Simulation summary

ordered NaInAs0.5P0.5 [P-1] was studied in SevenNet-l3i5 (machine-learned potential), where its vt (polycrystal) equals 1.656 km/s and its Debye temperature from elastic constants equals 183.5 K.
Mo2Ir3Pt3 [Pm] was studied in MACE-MPA-0 (machine-learned potential), where its vt (polycrystal) equals 2.790 km/s and its Debye temperature from elastic constants equals 377.7 K.
Within r²SCAN, Nb2CN [Imm2] is found to have a vt (polycrystal) of 4.740 km/s and a Debye temperature from elastic constants of 701.2 K.
Within GGA-PBEsol, Tl2ZrCl4Br2 [C2/m] is found to have a vt (polycrystal) of 0.756 km/s and a Debye temperature from elastic constants of 82.57 K.
Within rigid-ion Morse (force field), CaMgGe4O10 [Pmc2_1] is found to have a vt (polycrystal) of 3.940 km/s and a Debye temperature from elastic constants of 594.2 K.
Ni3Pd2Ag3 [C2] was studied in EAM (force field), where its vt (polycrystal) equals 1.979 km/s and its Debye temperature from elastic constants equals 272.5 K.
Within MACE-MPA-0 (machine-learned potential), Sc6BiSb3Te2 [C2] is found to have a vt (polycrystal) of 2.572 km/s and a Debye temperature from elastic constants of 286.9 K.
Within r²SCAN, CsRbCdNiF6 [F-43m] (remark: not the ground state) is found to have a vt (polycrystal) of 2.576 km/s and a Debye temperature from elastic constants of 342.4 K.
Sc8Ni6InSn [P2/m] was studied in GGA-PBEsol, where its vt (polycrystal) equals 2.530 km/s and its Debye temperature from elastic constants equals 330.1 K.
Within SevenNet-0 (machine-learned potential), VSn2PtS7Te [Cm] is found to have a vt (polycrystal) of 1.659 km/s and a Debye temperature from elastic constants of 193.0 K.
Within PET-OMat-S (machine-learned potential), ZrTaCoNi3 [R3m] is found to have a vt (polycrystal) of 2.564 km/s and a Debye temperature from elastic constants of 361.0 K.
ordered PbSbO2I0.5Cl0.5 [Amm2] was studied in PBE0, where its vt (polycrystal) equals 1.699 km/s and its Debye temperature from elastic constants equals 203.5 K.